Calculated properties

* bare monoclinic ZrO2(-111), surface Zr atom (bonded to 6 O, and to F of the adsorbate; 1.3 Å below the adsorbate-free surface's top heavy atom) beside reacted SiMe3F (split into C3H9Si (on O) and F (on Zr)), coverage 0.75 per nm²: r2SCAN ΔSCF on r2SCAN+rVV10 geometries (remark: its lab check passed, but had no case like this; its calibration, in a metal, may not carry over; other products may be lower; less sure for a transition metal in a compound) core-level Zr 3d5/2 binding energy (from the vacuum level of the adsorbate-free surface, calibrated to one measured line) 186.85 eV